r2SCAN+SOC run on monoclinic PtPd6Au2 (C2/m) finished: D(E) averaged from about 0.2 eV below to about 0.2 eV above E_F = 1.353 states/eV per atom